First-principles data

Within rev-vdW-DF2, the reaction Al(C2H5)* + H* → Al* + C2H6* on Al-terminated D023-ZrAl3(110) is found to have a Al-C distance in the transition state (breaking bond) of 2.23 Å, a C-H distance in the transition state (forming bond) of 1.45 Å, a magnitude of the transition state's imaginary frequency (rigid slab) of 1312 cm-1, a net Bader charge on the adsorbate in the transition state of -0.34 e and a zero-point correction to the forward barrier of -0.03 eV. Within rev-vdW-DF2, the reaction Al(CH3CH(CH2)CH3)3* → Al(CH3CH(CH2)CH3)2* + CH3CH(CH2)CH3* on Al/Ni-terminated NiAl(110) precovered with 2.4 Me-amd per nm² (1.64 nm² cell, Me-amd: N,N'-dimethylacetamidinate) (remark: the layer rearranges into a higher form than its reference, and a lower one may exist) is found to have a Al-C distance in the transition state (breaking bond) of 2.57 Å, a magnitude of the transition state's imaginary frequency (rigid slab) of 34 cm-1, a net Bader charge on the adsorbate in the transition state of -0.28 e and a zero-point correction to the forward barrier of 0.05 eV.